Simulation summary

At the r²SCAN-D4//ωB97X-D3(BJ) level, the exit-channel complex of the gas-phase RuOF$_{4}$ + Al(CH$_{3}$)$_{2}$Cl → RuOClF$_{3}$ + Al(CH$_{3}$)$_{2}$F ligand exchange (singlet) (remark: not checked against measurements) shows an enthalpy at 298 K with respect to the infinitely separated reactants of -168.0 kJ mol⁻¹.
According to LAK ΔSCF on r²SCAN geometries, an O atom (neighbours Ga at 1.89 Å (which has 5 O), Ga at 1.95 Å (6 O), Ga at 2.02 Å (5 O)) in amorphous ternary oxide containing indium and gallium in a mole ratio of 1 to 5 (defect-free, quenched sample 8) (remark: not checked against measurements; a learned potential made the glass) has an O 1s chemical shift in binding energy, referenced to the average of all O sites in the defect-free film of -0.30 eV.
According to RPBE//rev-vdW-DF2, the reaction HCOOH* → HCO* + OH* on Ru(0001) precovered with 1.9 chd per nm² (1.59 nm² cell, chd: 1,3-cyclohexadiene) (remark: any barrier to entering the layer is left out) has a transition-state energy referenced to the vapor-phase reactant of 0.60 eV.
At the r²SCAN+rVV10 level, the reaction In (second layer) + Si (top layer) → In (top layer) + Si (second layer) (direct exchange between the top two layers; the two bonded atoms swap places directly, with no adatom or vacancy to help) on bare Si(001)-(2×1) surface, biaxial strain −3.0% (2.22 nm² cell) (remark: not checked against measurements; the surface rearranged as it relaxed) shows an activation energy from an intermediate of 0.68 eV and an energy barrier of the reverse step of 1.52 eV.